DFT results

F$_2$ over fluorinated β-Ga$_2$O$_3$(010) bearing F at 2.9 nm⁻² in terminal and 8.7 nm⁻² in bridging sites, coverage 0.73 per nm², reacted: split into F (on O) and F (on Ga), 1 F-F bond opened
functional: RPBE-D3//r2SCAN+rVV10
remark: not checked against measurements; the surface is metastable, as it has a lower form; other products may be lower
reaction energy for chemisorption from the gas, with reaction at the surface (negative = exothermic): -0.92 eV

GaEt3 adsorbed on bare W(110), coverage 0.88 per nm², reacted: split into GaC4H10 (on W) and C2H5 (on W), 1 Ga-C bond opened
functional: r2SCAN+rVV10
remark: this method missed its lab check; other products may be lower
reaction energy for chemisorption from the gas, with reaction at the surface (negative = exothermic): -3.48 eV

benzaldehyde adsorbed on α-cristobalite SiO2(101) with 2.4 OSiMe3 and 2.4 OH per nm², coverage 0.61 per nm², reacted: C8H9O (with CH3 from the surface, on Si)
functional: HSE06-D3//r2SCAN+rVV10
remark: not checked against measurements; one of several forms of this termination; other products may be lower
reaction energy for chemisorption from the gas, with reaction at the surface (negative = exothermic): -2.09 eV

CH$_2$/hydroxylated α-Al$_2$O$_3$(0001), bridging OH density 15.3 nm⁻², coverage 0.73 per nm², reacted: CH3 (with H from the surface, on O)
functional: ωB97M-V//r2SCAN+rVV10
remark: not checked against measurements; other products may be lower
reaction energy for chemisorption from the gas, with reaction at the surface (negative = exothermic): -4.09 eV

W(CO)6 adsorbed on bare Ge(100), with buckled dimers (p(2×2)), coverage 0.78 per nm², reacted: split into WC5O5 (on Ge) and CO (on Ge), 1 W-C bond opened
functional: ωB97M-V//r2SCAN+rVV10
remark: the same calculation in r2SCAN+rVV10 missed its lab check; other products may be lower
reaction energy for chemisorption from the gas, with reaction at the surface (negative = exothermic): -1.16 eV

SiH3(NMe2) adsorbed on bare rutile SnO2(110), coverage 0.78 per nm², reacted: split into SiC2H8N (on O) and H (on O), 1 Si-H bond opened
functional: RPBE-D3//r2SCAN+rVV10
remark: not checked against measurements; electrons probably enter the slab's conduction band, so it's sensitive to the cell and method; depends on the slab's thickness; other products may be lower
reaction energy for chemisorption from the gas, with reaction at the surface (negative = exothermic): -3.42 eV

hexafluoroacetylacetone (enol) adsorbed on bare Cu2O(111), coverage 0.81 per nm², reacted: split into C5HO2F6 (on Cu) and H (on O), 1 O-H bond opened
functional: r2SCAN+rVV10
remark: not checked against measurements; other products may be lower
reaction energy for chemisorption from the gas, with reaction at the surface (negative = exothermic): -1.76 eV

Zr(NMe2)4 adsorbed on hydroxylated monoclinic HfO2(-111), with 2.3 terminal OH and 2.3 bridging OH per nm², coverage 0.76 per nm², reacted: split into ZrC6H18N3 (on Hf and O) and C2H7N (with H from the surface, unbound), 1 Zr-N bond opened
functional: r2SCAN+rVV10
remark: not checked against measurements; other products may be lower
reaction energy for chemisorption from the gas, with reaction at the surface (negative = exothermic): -4.16 eV

AlMe2Cl adsorbed on bare Si(100), with buckled dimers (p(2×2)), coverage 0.85 per nm², reacted: split into AlCH3Cl (on Si) and CH3 (on Si), 1 Al-C bond opened
functional: RPBE-D3//r2SCAN+rVV10
remark: the same calculation in r2SCAN+rVV10 missed its lab check; counts from the monomer, though the vapour can be largely dimers; other products may be lower
reaction energy for chemisorption from the gas, with reaction at the surface (negative = exothermic): -2.38 eV

XeF$_2$ on Si$_{0.5}$Ge$_{0.5}$(100) with mixed Si–Ge dimers, OH on the Si end and H on the Ge end, on alternate sides of the row, coverage 0.82 per nm², reacted: split into Xe (unbound), F (on Ge) and F (on Si), 2 Xe-F bonds opened
functional: ωB97M-V//r2SCAN+rVV10
remark: not checked against measurements; one random arrangement of the alloy; other products may be lower
reaction energy for chemisorption from the gas, with reaction at the surface (negative = exothermic): -6.93 eV

OH adsorbate on θ-TaN(0001) with 100% NH occupancy of the next N layer sites, coverage 1.12 per nm², reacted: OH2 (with H from the surface, unbound)
functional: RPBE
remark: not checked against measurements; an idealized termination; other products may be lower
reaction energy for chemisorption from the gas, with reaction at the surface (negative = exothermic): -2.33 eV

atomic N adsorbed on bare GaN(10-10), coverage 1.01 per nm², reacted: N2 (with N from the surface, unbound)
functional: RPBE-D3//r2SCAN+rVV10
remark: not checked against measurements; other products may be lower
reaction energy for chemisorption from the gas, with reaction at the surface (negative = exothermic): -4.16 eV